Simulation summary

Crystal	Space group	Case	Theory	Remark	Result
AlAs2BGaN	Cm	-	HSE12	-	density of states within about 0.4 eV of the Fermi level 0.024 states/eV per atom
As2LaPd2	Fmmm	-	HISS+SOC	-	density of states within about 0.4 eV of the Fermi level 0.229 states/eV per atom
CaDyIr2Al	C2	-	HSE06	-	density of states within about 0.4 eV of the Fermi level 0.363 states/eV per atom; spin polarisation near the Fermi level -1.97 %; largest spin moment on one atom 5.059 μB
Ir4Ti	I4/m	-	r2SCAN	-	density of states within about 0.4 eV of the Fermi level 0.650 states/eV per atom; highest zone-centre vibration of the computed cell 261.9 cm⁻¹
ordered TaSe0.75S1.25	P3m1	-	mBEEF	-	density of states within about 0.4 eV of the Fermi level 0.458 states/eV per atom
ordered Ti3Mo0.5W0.5Co2	I4/mmm	-	r2SCAN	-	density of states within about 0.4 eV of the Fermi level 0.878 states/eV per atom
CoLaSi3	Fmm2	-	r2SCAN	-	density of states within about 0.4 eV of the Fermi level 0.342 states/eV per atom
ordered WTiS3.5Se0.5	P3m1	(0001) in-plane biaxial strain of -1.5%	optB86b-vdW	-	density of states within about 0.4 eV of the Fermi level 0.282 states/eV per atom
Ag4SrZn	P-6m2	-	LDA	doubtful	density of states within about 0.4 eV of the Fermi level 0.377 states/eV per atom
BCr2	I4/mcm	-	r2SCAN	-	density of states within about 0.4 eV of the Fermi level 0.747 states/eV per atom
Al4YZn	P-3m1	at the lattice parameters of MgYAl4	HSE06	-	density of states within about 0.4 eV of the Fermi level 0.396 states/eV per atom
AgCd2Ir2Mg	I4mm	-	rev-vdW-DF2	-	density of states within about 0.4 eV of the Fermi level 0.501 states/eV per atom
AgCa10Cu	I4/mmm	-	r²SCAN+SOC	-	density of states within about 0.4 eV of the Fermi level 0.973 states/eV per atom
FeGa2	Pmmm	-	optB86b-vdW+SOC	-	density of states within about 0.4 eV of the Fermi level 0.642 states/eV per atom; largest spin moment on one atom 0.860 μB; largest orbital moment on one atom, in size 0.050 μB
Al3B8Sc	P6/mmm	-	r2SCAN	-	density of states within about 0.4 eV of the Fermi level 0.156 states/eV per atom; highest zone-centre vibration of the computed cell 985.6 cm⁻¹; energy of mixing from ScB2 and AlB2 in the P6/mmm structure 9.526 meV/atom
ordered Sn0.5Si3.5Ge3C	Imm2	-	SG4	-	density of states within about 0.4 eV of the Fermi level 0.227 states/eV per atom